CaPtGeSi2 in I4mm, Pb substituting for Ge, 1 in 9 by PBEsol → N(E) within ~0.4 eV of E$_{F}$ 0.293 states/eV per atom
Nb2RhS6 in C2/m, sheet, 1 layer by r2SCAN+D3(BJ) → formation energy per atom -0.9 eV atom⁻¹
In$_{3}$Sr$_{4}$Zn in P4/mmm, No. 123 by SOGGA → N(E) within ~0.2 eV of E$_{F}$ 0.675 states/eV per atom
BaPd2SnSb in P4/nmm, (100) surface, 9.3 Å film by r2SCAN → E$_{vac}$ − E$_{F}$ 3.8 eV
B$_{2}$CCaPt$_{2}$ in I4/mmm, No. 139, neutral C vacancy defect (Vac$_\text{C}$), 30-atom host supercell by r2SCAN+SOC → N(E) within ~0.4 eV of E$_{F}$ 0.183 states/eV per atom
distrontium cuprate (Sr$_{2}$CuO$_{3}$) in Immm, No. 71, La substituting for Sr (La$_\text{Sr}$), 1-in-10 replacement by OFR2 → N(E) within ~0.4 eV of E$_{F}$ 0.174 states/eV per atom
AlMgO$_{6}$SbZn in R3, No. 146 by PBEsol → average electron effective mass 0.30 m_0
Ca2Au2PSb in P3m1, neutral P vacancy, 24-atom cell, from the pure elements by SCAN+rVV10 (remark: doubtful: it includes the strain energy of another functional's geometry) → formation energy 2.0 eV
As$_{3}$Ca$_{4}$La$_{2}$O$_{2}$ in I4/mmm, No. 139, (101) slab, d$_{slab}$ = 8.9 Å by PBEsol → E$_{vac}$ − E$_{F}$ 2.2 eV
InSn$_{3}$ in P6$_{3}$/mmc, No. 194, (0001) slab, d$_{slab}$ = 5.5 Å by PBEsol → ⟨d$_{NN}$⟩ 3.259 Å, slab thickness between the outermost nuclei 2.735 Å, shortest interatomic contact 3.241 Å
Ba2SrRuSb2O6 in P-3m1 by r2SCAN → N(E) within ~0.4 eV of E$_{F}$ 0.293 states/eV per atom
BiLa$_{6}$Se$_{5}$ in C2/m, No. 12, (010) slab, d$_{slab}$ = 19.5 Å by LDA (remark: doubtful: it includes the strain energy of another functional's geometry) → surface energy per unit area 1.0 J/m2
Ru$_{3}$Sc$_{2}$Si$_{3}$Ti in Amm2, No. 38 by MACE-MPA-0 (machine-learned potential) → lowest ω$_{opt}$(Γ) (< 0 if imaginary) 120.4 cm^-1
L12 MnNi$_{3}$, Cd substituting for Mn (Cd$_\text{Mn}$), 1-in-8 replacement by SevenNet-0 (machine-learned potential) → energy of substitution 0.9 eV
FrCuO in Cmcm, (100) surface, 12.2 Å film by HSE06 → electron affinity (EA) 1.3 eV
In$_{3}$N$_{8}$Sc$_{2}$Y$_{3}$ in C2/m, No. 12, neutral In vacancy defect (Vac$_\text{In}$) (site 1 of 2), 32-atom supercell, referenced to the pure elements by PET-OMat-S (machine-learned potential) → formation energy 4.5 eV
scheelite-type CaMoO4 in I41/a, Ti substituting for Ca, 1 in 4 by r2SCAN → energy of substitution 2.9 eV
Ga$_{2}$IrLaRu in I-4m2, No. 119, (100) slab, d$_{slab}$ = 8.7 Å by PBEsol → ⟨d$_{NN}$⟩ 2.550 Å, slab thickness between the outermost nuclei 7.100 Å, shortest interatomic contact 2.431 Å
AgCu$_{7}$ in Cmmm, No. 65, neutral C in an interstitial position (C$_\text{i}$), 32-atom host supercell by r2SCAN+D4 → N(E) within ~0.4 eV of E$_{F}$ 0.289 states/eV per atom
FeCo2Pt5Ni2 in P4/mmm, Cu substituting for Co, 25% Cu by r2SCAN → maximum site-projected spin moment 3.296 μ_B
Cu$_{2}$GeSTe$_{2}$ in Cm, No. 8, neutral Ge vacancy defect (Vac$_\text{Ge}$), 30-atom supercell, referenced to the pure elements by BEEF-vdW (remark: doubtful: it includes the strain energy of another functional's geometry) → formation energy 0.7 eV
FLa$_{2}$NSe in C2/m, No. 12, (110) slab, d$_{slab}$ = 15.1 Å by HSE06 → electron affinity (EA) 1.9 eV
CoCu$_{2}$Pt$_{9}$ in P4/mmm, No. 123, neutral Pt vacancy defect (Vac$_\text{Pt}$) (site 3 of 4), 48-atom host supercell by r2SCAN → maximum site-projected spin moment 2.322 μ_B
rock-salt magnesium selenide by LDA → 50th-percentile optical transition energy 5.347 eV